Calculated properties

## HfO2 in Pca21, N on O's site next to Ta on Hf's site, charge +1, spin 1/2, on the O site with 3 Hf at a mean 2.10 Å, about C1 symmetry, nucleus: Hf with 6 O at 2.03 to 2.24 Å and 1 N at 2.25 Å, 2.25 Å from the atom with the most spin
DFT-HSE06 results
remark: the electron may be partly the host's own
Voronoi atomic spin population ρ: -0.006 electrons
d-orbital spin population in the atom's PAW sphere: -0.007 electrons

## 4H-SiC in P63mc, B on C's site next to P on C's site, 4H polytype, charge +1, spin 1/2, on the quasi-cubic site of C and the quasi-cubic site of C, about C1 symmetry, nucleus: Si with 3 C at 1.88 to 1.89 Å and 1 B at 1.94 Å, 1.94 Å from the atom with the most spin, mean of 2 alike
PBEsol on HSE06 geometries results
Voronoi atomic spin population ρ: 0.007 electrons